[r2SCAN] Si in Fd-3m, Lomer edge dislocation with an Ga interstitial, Burgers vector 1/2⟨110⟩, line along ⟨110⟩, glide plane (001), core structure: 5/7 ring, one defect per 15.4 Å of line (remark: this method missed its lab check; the crystal between the cell's cores is strongly sheared): binding energy to the dislocation in charge state +1 (positive = attractive) = 1.37 eV
[rev-vdW-DF2//r²SCAN+rVV10] hydroxylated α-cristobalite SiO2(101) with 4.9 single silanols per nm², reaction O-VOCl2* + H2O + H2O → O-VOCl(OH)* + HCl + H2O (co-reactant's ligand exchange; following O-H* + VOCl3 → O-VOCl2* + HCl; the grafted V is bonded to one O of the surface), 1.63 nm² cell (remark: not checked against measurements): adsorption energy of both molecules together, before reaction, negative if bound = -1.10 eV, reaction energy ΔE, separated reactants → separated products = 0.07 eV, E_rxn with the gaseous product still adsorbed, relative to the separated reactants = -0.60 eV, desorption energy E_des of both volatile products = 0.67 eV
[r²SCAN+rVV10] amorphous La2Si2O7, reaction La-O + H2 → La-H + H-O of one molecule with one La-O bond, at one 2.43 Å bond picked as typical, with the attacked La bonded to 8 O, and the leaving O to 1 Si and 2 La at angles of 108° and 157° to the bond, in the product (remark: a learned potential made the glass; other bonds change too; the attacked bond doesn't fully break): Bader charge on La at the site of attack = 2.16 e, Bader effective charge of the departing O atom = -1.51 e, Bader charge on the attacking H atom of the molecule = -0.54 e, q_Bader(transferred H) = 0.68 e
[r²SCAN+rVV10//rev-vdW-DF2] reaction Al(N(CH3)2)Cl2* → AlCl2* + N(CH3)2* on Al/Cu-terminated η2-CuAl(001) (axes b < c < a) (remark: the same calculation in rev-vdW-DF2 missed its lab check): activation energy from the adsorbed reactant = 1.40 eV, ETS relative to the gas-phase reactant = -1.47 eV
[HSE06] β-Ga2O3, Ca_Ga–V_O, charge +3, spin 1, on the Ga site with 4 O at a mean 1.84 Å and the O site with 3 Ga at a mean 1.91 Å, about C1 symmetry, nucleus: Ga with 4 O at 1.81 to 1.91 Å, 1.91 Å from the atom with the most spin, mean of 2 alike: ⁶⁹Ga quadrupolar coupling constant CQ = 32.0 MHz, asymmetry parameter η = 0.27, local spin population from Voronoi analysis = -0.007 electrons, s contribution to the site's PAW-sphere spin magnetisation = -0.004 electrons, p-orbital spin population in the atom's PAW sphere = -0.010 electrons, d-projected spin magnetization within the atom's PAW sphere = 0.004 electrons
[PBEsol ΔSCF on r²SCAN+rVV10 geometries] pristine (-111) facet of m-HfO2, N atom (bonded to 2 C and Hf) of intact adsorbed HfCp(NMe2)3, coverage 0.76 per nm² (remark: not checked against measurements): N 1s core-level shift (CLS) vs. N bonded to 2 C and Hf in gas-phase CpHf(NMe2)3, averaged over 3 such atoms = -0.43 eV
[r²SCAN on PBEsol geometries] Al3Sc in Pm-3m, randomly located hydrogen interstitial defects (H_i), 2.9 per 100 lattice sites, begun on the site that a DFT search chose (remark: the interstitials may not be on their most stable site): change in energy per interstitial if begun instead on the site that a learned potential chose = -0.01 eV
[RPBE on r²SCAN geometries] ScAl in Pm-3m, Cd diffusing by the vacancy mechanism, on Sc's site, paired with a vacancy of Sc (remark: not checked against measurements): impurity–vacancy binding energy (positive if attractive) = 0.10 eV
[r²SCAN+rVV10] (01-12) InF3, ligand transfer F* + AlCl(CH3)2 → Cl* + AlF(CH3)2, which hands Cl to a top In atom (originally bonded to 6 F; already with 2 Cl in place of as many F), 1.17 nm² cell (remark: not checked against measurements; the ligand ends on another atom): overall reaction energy, separated reactants to separated products = -0.23 eV
[HSE06 on r²SCAN geometries] an extra Ga atom in amorphous LaAlO3, charge +2, Fermi level at mid-gap, mean over cells' lowest sites (remark: not checked against measurements; a learned potential made the glass; the glass settled further in some cells): E_sol vs. isolated Ga atom = -1.90 eV
[PW6B95-D3(BJ)//ωB97X-D3(BJ)] gas-phase addition Mo((CH3)3CN)2Cl2 + CH3OH → Mo((CH3)3CNH)((CH3)3CN)(CH3O)Cl2 (remark: not checked against measurements): ΔH‡ (298 K, singlet path, vs. separated reactants) = 40.6 kJ mol⁻¹
[r2SCAN] A-La2O3, Si_La–H_i, charge -2, C1 symmetry, local vibrational mode: the highest of 5 (remark: the structure may be metastable in r2SCAN): harm. freq. = 1096 1/cm, harmonic frequency with the defect's H replaced by D = 788 1/cm
[PBEsol on rescaled r²SCAN geometries] Rh in Fm-3m, C_i-N_i defect pair, 108-site supercell (remark: not checked against measurements): binding energy of the lowest-energy configuration found (positive = attractive) = -0.027 eV
[LAK on r²SCAN geometries] amorphous In-Ga-Zn oxide (In:Ga:Zn = 3:2:1), O atom (bonded to 2 In and 2 Ga; 3.41 Å from the defect) at an O vacancy holding one H (charge -1; as H on metal; the missing O was bonded to 1 In, 1 Ga and 1 Zn; nearest metals In at 1.9 Å, Ga at 2.0 Å, Zn at 2.4 Å, In at 2.5 Å and Ga at 3.0 Å) (remark: such values missed their lab check; a learned potential made the glass; it may ionize in a larger cell; metals trap two of the electrons, and in HSE06 such forms are almost never as stable as charge +1; includes a lasting rearrangement of the glass): ¹⁷O quadrupole coupling constant (C_Q) = -3.33 MHz
[rev-vdW-DF2] reaction Ir(MeCp)(cod)* → Ir(MeCp)* + cod* on Ir(211) precovered with 7.7 NH per nm², 1.82 nm² cell, cod: 1,5-cyclooctadiene (remark: DFT didn't follow the whole path): r(Ir···C) of the scissile bond in the transition structure = 2.83 Å, magnitude of the TS imaginary frequency with the slab atoms held fixed = 100 1/cm, transition-state net Bader charge of the adsorbate = 0.54 e, E_ZPE(TS) − E_ZPE(IS) = -0.04 eV
[PBEsol] TiSi2 in Fddd, gallium atoms randomly occupying silicon lattice sites, 11.9 per 100 lattice sites, or 18% of the Si sites: typical Ga–Ga nearest-neighbor distance = 2.83 Å, typical shortest Ga–Ti distance for each Ga atom = 2.59 Å, typical shortest Ga–Si distance for each Ga atom = 2.58 Å, typical Ti–Ti nearest-neighbor distance = 3.15 Å, typical shortest Ti–Si distance for each Ti atom = 2.53 Å, typical Si–Si nearest-neighbor distance = 2.53 Å
[ωB97X-D3(BJ)] MoBr4 + SiH2 → Mo(SiH2Br)Br3 (insertion, gas phase): reaction entropy ΔSr (298 K, 1 bar) = -142.7 J/(mol K), zero-point energy difference (products minus reactants) = 16.6 kJ mol⁻¹
[RPBE on r²SCAN geometries] Ni2Al3 in P-3m1, Na diffusing by the vacancy mechanism, on Al's site, paired with a vacancy of Al (remark: not checked against measurements; the host rearranges differently round the pair and the lone vacancy): impurity–vacancy binding energy (positive if attractive) = 1.33 eV
[rev-vdW-DF2//r²SCAN+rVV10] bare germanium (001) wafer surface, 2×1 reconstructed, reaction SiH4(g) → SiH3* + H* (dissociative adsorption; SiH3 goes to the Ge atom and H to the B atom) at the two atoms of one dimer (bare Ge and bare B), 2.56 nm² cell (remark: r2SCAN+rVV10 missed its lab check on barriers; a higher saddle may lie on the way; the saddle covers only a later part of the step; the saddle covers only part of the step): Ea,rev = 1.08 eV
[LAK on r²SCAN geometries] amorphous In-Ga mixed oxide with a molar In-to-Ga ratio of 2:1, O atom (bonded to 3 In and 1 Ga; 2.56 Å from the defect) at an O vacancy holding one H (charge -1; as H on metal; the missing O was bonded to 1 In and 2 Ga; nearest metals Ga at 1.7 Å, Ga at 1.9 Å, In at 1.9 Å, In at 3.2 Å and In at 3.3 Å) (remark: such values missed their lab check; a learned potential made the glass; it may ionize in a larger cell; metals trap two of the electrons, and in HSE06 such forms are almost never as stable as charge +1): ¹⁷O quadrupole coupling constant (C_Q) = 1.81 MHz
[PBEsol] ZnO in the rock-salt structure with Be occupying 1 of the 16 Zn sites in the cell, stress-free, space group R3m, pseudocubic axes a ≤ b ≤ c, single domain at 0 K and fixed strain (remark: the same calculation in r2SCAN+rVV10 missed its lab check; the gap is narrow, which makes responses unsure): smallest principal component of the static permittivity tensor = 24.7, second-largest principal static dielectric constant = 26.5, largest principal static dielectric constant = 26.5
[HISS] rock-salt MgO, Pd_Mg center, net spin 0 μB at charge +2 and 1 μB at charge +1 (remark: such values missed their lab check): vertical luminescence energy for conduction-band electron capture, initial defect charge +2 = 4.02 eV, E_opt (vertical), electron photoionization to the conduction band from charge +1 = 7.25 eV, vertical luminescence energy for valence-band hole capture, initial defect charge +1 = 0.56 eV, vertical photoionization energy for hole emission from charge state +2 = 3.79 eV
[r²SCAN+rVV10] aluminum substituted on an Ni site at the coincidence interface of Pnma NiSi(010) with bilayer graphene, substituting for Ni 1.1 Å from the interface plane, one solute atom per 1.13 nm², matched at 4:21 surface cells, rotated by 12.6°, graphene strained by 2.4% and 1% (remark: not checked against measurements; an idealized interface, with no sites tried inside the graphene): segregation energy from substitutional solution in the NiSi bulk (negative when the solute is bound) = -1.44 eV
[optB88-vdW//rev-vdW-DF2] SiH2Cl2* → SiH2Cl* + Cl* on NiSi(111) (Ni/Si-terminated) with 1.9 nm⁻² of preadsorbed N,N'-dimethylacetamidinate, 1.54 nm² cell, Me-amd: N,N'-dimethylacetamidinate (remark: the same calculation in rev-vdW-DF2 missed its lab check on clean surfaces' barriers; an adsorbed state may be short-lived; the search may have missed a lower arrangement of the layer; getting through the layer probably has a higher barrier; an earlier saddle may be higher; the top lies below the separated reactants or products): activation energy from the adsorbed reactant = -0.02 eV